Simulation summary

Task: estimate the PBEsol result for a (110) film of HfAl (about 12 Å thick, with Ta for the outermost Hf).
Answer: average nearest-neighbour interatomic distance 2.707 angstrom, vertical height h between the lowest and highest atoms 10.39 angstrom and distance from a substituent to the closest unsubstituted atom of the slab 2.695 angstrom

Q: What does TM give for SrZrAs2O8 (space group C2/m)?
A: The volume is 14.7 Å³ per atom.

Q: What does r²SCAN give for the point defect Ta_Ir in IrAl3 (space group P6_3/mmc) (5.56% Ta)?
A: The lattice parameter a is 4.280 angstrom, the cell length c is 7.791 angstrom, the mean dopant-site bond length (CN = 11) is 2.663 angstrom and the relative variation of the volume per atom is 1.042 %.

Q: What does OFR2 give for ZrRhGe (010) (space group Pnma) (8.0 Å film)?
A: The E_vac − EF is 4.26 eV.